- ordered Hf1.5Zr1.5Pt2Ni [Pm], superlattice period 1 + 1: DFT (r2SCAN) DOS within ~0.4 eV of EF 0.662 states/eV per atom
- intermetallic TaZrInGa [P4mm]: DFT (r2SCAN) DOS within ~0.4 eV of EF 0.437 states/eV per atom
- intermetallic LaYPt4Ga4 [P4/nmm], superlattice period 2 + 2: v2-sregTM DOS within ~0.4 eV of EF 0.573 states/eV per atom
- intermetallic SrMg2Sn2 [I4/mmm]: DFT-PBEsol DOS within ~0.4 eV of EF 0.381 states/eV per atom